First-principles data

- CrH2Br6 [C2/c]: r²SCAN+U+rVV10 ⟨q_Bader⟩(Cr) 1.48 e, ⟨q_Bader⟩(H) 0.19 e, ⟨q_Bader⟩(Br) -0.31 e
- iron tantalum telluride (FeTaTe5) [Cmcm, #63]: r²SCAN+rVV10 ⟨q_Bader⟩(Fe) 0.44 e, ⟨q_Bader⟩(Ta) 1.37 e, ⟨q_Bader⟩(Te) -0.36 e
- Ni-Rh compound Ni8Rh [I4/mmm, #139]: r²SCAN ⟨q_Bader⟩(Ni) 0.04 e, ⟨q_Bader⟩(Rh) -0.31 e
- Y-Co-Ag compound Y5Co2Ag [I4/mcm, #140]: r²SCAN ⟨q_Bader⟩(Y) 1.27 e, ⟨q_Bader⟩(Co) -2.18 e, ⟨q_Bader⟩(Ag) -1.98 e
- ordered AgIn0.5Al0.5 [P4/mmm, #123]: r²SCAN ⟨q_Bader⟩(Ag) -0.54 e, ⟨q_Bader⟩(In) 0.12 e, ⟨q_Bader⟩(Al) 0.97 e
- La-Pt-Ga compound La2Pt2Ga [C2/c, #15]: r²SCAN ⟨q_Bader⟩(La) 1.44 e, ⟨q_Bader⟩(Pt) -1.33 e, ⟨q_Bader⟩(Ga) -0.22 e
- Ho2GeI2 [R-3m, #166]: r²SCAN+rVV10 ⟨q_Bader⟩(Ho) 1.70 e, ⟨q_Bader⟩(Ge) -2.01 e, ⟨q_Bader⟩(I) -0.69 e
- C14H20MnN2O10 [P-1]: r²SCAN+rVV10 ⟨q_Bader⟩(N) -1.36 e, ⟨q_Bader⟩(H) 0.32 e, ⟨q_Bader⟩(Mn) 1.60 e, ⟨q_Bader⟩(C) 0.54 e, ⟨q_Bader⟩(O) -1.29 e